First-principles data

According to MS2, baddeleyite-type TaNO (remark: doubtful: it includes the strain energy of another functional's geometry) has a formation enthalpy of -2.01 eV per atom.

According to DFT (PBEsol), Ba2RuTaO6 [Fm-3m] has a formation enthalpy of -2.57 eV per atom.

At the TPSS level, Mg5Cd3S8 (magnesium cadmium sulfide) [P-4, #81] (remark: doubtful: it includes the strain energy of another functional's geometry) shows a formation enthalpy of -1.16 eV per atom.

According to PET-MAD-S 1.6 (machine-learned potential), CaMg2Pb [P4/mmm] has a formation enthalpy of -0.11 eV per atom.

At the r2SCAN+SOC level, Y6AlN7 (yttrium aluminum nitride) [C2/m, #12] (remark: doubtful: it includes the strain energy of another functional's geometry) shows a formation enthalpy of -1.75 eV per atom.

At the DFT (PBE) level, Gd2GaAlO6 [R-3] shows a formation enthalpy of -2.91 eV per atom.

At the DFT (PBEsol) level, Ti4NbN5 (titanium niobium nitride) [R-3m, #166] shows a formation enthalpy of -1.81 eV per atom.

At the PET-OMat-S (machine-learned potential) level, Co3Cu intermetallic [P-3m1, #164] shows a formation enthalpy of 0.03 eV per atom.

According to DFT (PBE), titanium orthosilicate (TiSiO4) [P2, #3] (remark: doubtful: it includes the strain energy of another functional's geometry) has a formation enthalpy of -2.89 eV per atom.

At the WC level, RuNiSi4 (ruthenium nickel silicide) [R-3m, #166] (remark: doubtful: it includes the strain energy of another functional's geometry) shows a formation enthalpy of -0.38 eV per atom.

According to DFT (PBEsol), Au2InSb (gold indium antimonide) [P4/mmm, #123] has a formation enthalpy of 0.00 eV per atom.

At the PET-OMAD-S (machine-learned potential) level, Ba3Cd2Bi3 [P-4m2] shows a formation enthalpy of -0.49 eV per atom.